First-principles data

With r2SCAN-L, we obtain for Mg2ZrO4 (Pbam) a direction-averaged hole mass m_h (harmonic mean) of 0.972 m0.
With r2SCAN+D3(BJ), we obtain for Hf2Sn3S10 (P-3m1) a direction-averaged hole mass m_h (harmonic mean) of 1.027 m0.
Calculations on LuGa₃Al₂P₆ (#156) with DFT (LDA) yield a direction-averaged hole mass m_h (harmonic mean) of 0.356 m0.
With DFT (LDA), we obtain for SrRhO₆I (#149) a direction-averaged hole mass m_h (harmonic mean) of 3.340 m0.
Calculations on Li₂Ga₂Se₃Te (#5) with DFT-PBEsol yield a direction-averaged hole mass m_h (harmonic mean) of 0.402 m0, a Voigt–Reuss–Hill shear modulus of 15.95 GPa, a Hill Young's modulus E_H of 41.67 GPa, a Poisson's ratio from the Hill-averaged bulk and shear moduli of 0.306 and a polycrystalline longitudinal sound velocity of 3.603 km/s.
Calculations on RbYSTe (#160) with DFT-PBEsol yield a direction-averaged hole mass m_h (harmonic mean) of 0.384 m0, a Voigt–Reuss–Hill shear modulus of 22.84 GPa, a Hill Young's modulus E_H of 56.94 GPa, an elastic constant C11 of 71.03 GPa and an elastic constant C12 of 20.09 GPa.
With DFT-PBEsol, we obtain for K₄Na₂Li₂TeSe₃ (#42) (remark: doubtful) a direction-averaged hole mass m_h (harmonic mean) of 1.103 m0.
Calculations on Li₂InAlSe₄ (#82) with vdW-DF3-opt2 yield a direction-averaged hole mass m_h (harmonic mean) of 0.592 m0.
With rVV10, we obtain for W₂Se₂STe (#8) (remark: doubtful) a direction-averaged hole mass m_h (harmonic mean) of 0.672 m0.
Calculations on SrBiBS4 (C2/m) with r2SCAN+D3(BJ) yield a direction-averaged hole mass m_h (harmonic mean) of 0.645 m0.
With DFT (LDA), we obtain for Mg₅S₃Se₂ (#119) (remark: doubtful) a direction-averaged hole mass m_h (harmonic mean) of 1.143 m0.
Calculations on ScBi₃Se₆ (#160) with DFT (LDA) yield a direction-averaged hole mass m_h (harmonic mean) of 0.600 m0.
With DFT (LDA), we obtain for calcium pyrovanadate (#12) (remark: doubtful) a direction-averaged hole mass m_h (harmonic mean) of 3.025 m0.
With DFT (r2SCAN), we obtain for CsRb₂MgCl₅ (#71) (remark: doubtful) a direction-averaged hole mass m_h (harmonic mean) of 3.418 m0.
Calculations on In₂Al₂As₃Sb (#8) with DFT-PBEsol yield a direction-averaged hole mass m_h (harmonic mean) of 0.088 m0.
Calculations on Ba₄SbI₂Cl₃ (#8) with hybrid DFT (HSE06) yield a direction-averaged hole mass m_h (harmonic mean) of 0.721 m0.
With DFT-PBEsol, we obtain for ZnCdTi₄O₁₀ (#38) a direction-averaged hole mass m_h (harmonic mean) of 1.856 m0, a Voigt–Reuss–Hill shear modulus of 18.80 GPa, a Hill Young's modulus E_H of 52.84 GPa, a Γ-point frequency of the computational cell's topmost phonon branch of 960.3 cm^-1, a formation energy referenced to the Cmcm phases of ZnTi₂O₅ and CdTi₂O₅ of 7.695 meV atom⁻¹ and a Poisson's ratio from the Hill-averaged bulk and shear moduli of 0.406.
Calculations on ZnAl₂HfN₄ (#121) with BEEF-vdW (remark: doubtful) yield a direction-averaged hole mass m_h (harmonic mean) of 2.229 m0.
With DFT-PBEsol, we obtain for SrMnF₆ (#166) (remark: doubtful) a direction-averaged hole mass m_h (harmonic mean) of 5.119 m0.
Calculations on strontium yttrate (#227) with DFT (r2SCAN) yield a direction-averaged hole mass m_h (harmonic mean) of 1.536 m0.
Calculations on NbOsAs (F-43m) with DFT (r2SCAN) yield a direction-averaged hole mass m_h (harmonic mean) of 0.488 m0.
Calculations on Lu₄S₄TeSe (#12) with HLE17 yield a direction-averaged hole mass m_h (harmonic mean) of 1.294 m0.
With DFT (r2SCAN), we obtain for LiZrIrGe (#216) a direction-averaged hole mass m_h (harmonic mean) of 0.621 m0.
Calculations on MgHg₂Te₃ (#36) with optB86b-vdW (remark: doubtful: the gap is so narrow that the bands may be inverted) yield a direction-averaged hole mass m_h (harmonic mean) of 0.089 m0.
Calculations on TaGaOCl₄ (#5) with optB88-vdW yield a direction-averaged hole mass m_h (harmonic mean) of 0.738 m0.
With DFT (r2SCAN), we obtain for SnPb₃S₂Se₂ (#8) (remark: doubtful) a direction-averaged hole mass m_h (harmonic mean) of 0.183 m0.
Calculations on Cs₄Zn₄As₃P (#44) with DFT-PBEsol yield a direction-averaged hole mass m_h (harmonic mean) of 0.111 m0, a Voigt–Reuss–Hill shear modulus of 23.15 GPa, a Hill Young's modulus E_H of 56.73 GPa, a Γ-point frequency of the computational cell's topmost phonon branch of 304.0 cm^-1, a formation energy referenced to the P63/mmc phases of CsZnP and CsZnAs of 2.738 meV atom⁻¹ and a Poisson's ratio from the Hill-averaged bulk and shear moduli of 0.225.
With DFT (r2SCAN), we obtain for Pb₂HgZn₃Te₆ (#156) a direction-averaged hole mass m_h (harmonic mean) of 0.271 m0.
Calculations on BePb₃S₄ (#12) with DFT (r2SCAN) yield a direction-averaged hole mass m_h (harmonic mean) of 0.416 m0, a Voigt–Reuss–Hill shear modulus of 16.67 GPa, a Hill Young's modulus E_H of 42.06 GPa, a Poisson's ratio from the Hill-averaged bulk and shear moduli of 0.262 and a polycrystalline longitudinal sound velocity of 2.934 km/s.
With DFT-PBEsol, we obtain for FrRbKNaOBr₂ (#44) (remark: doubtful) a direction-averaged hole mass m_h (harmonic mean) of 2.345 m0.
Calculations on TaPtTl (#216) with HLE17 yield a direction-averaged hole mass m_h (harmonic mean) of 0.127 m0.
With DFT-PBEsol, we obtain for Rb₃TaTe₂Po₂ (#42) a direction-averaged hole mass m_h (harmonic mean) of 0.702 m0 and a Γ-point frequency of the computational cell's topmost phonon branch of 215.1 cm^-1.